At the r2SCAN, against HSE06's band edges level, Rh on Si's site in BaSiO3 (R-3m) shows a position of the defect's donor level below E_CBM of 4.60 eV, an acceptor level above the VBM of 1.30 eV and a deepest defect level measured from the nearest band edge of 1.32 eV.

At the r2SCAN, against HSE06's band edges level, a Li-for-Ga substitution in β-gallia (C2/m, no. 12) shows a position of the defect's donor level below E_CBM of 3.06 eV and a deepest defect level measured from the nearest band edge of 1.97 eV.

At the r2SCAN, against HSE06's band edges level, a Pd-for-In substitution in ordered In0.25Ga0.75N (Cm, no. 8) shows a position of the defect's donor level below E_CBM of 1.24 eV, an acceptor level above the VBM of 2.00 eV and a deepest defect level measured from the nearest band edge of 0.94 eV.

At the a hydrogen-like model (on r2SCAN+rVV10's band mass) level, interstitial Br in MgIn2SnAs4 (I-42m) (remark: a hydrogen-like estimate) shows a position of the defect's donor level below E_CBM of 0.01 eV and a deepest defect level measured from the nearest band edge of 0.01 eV.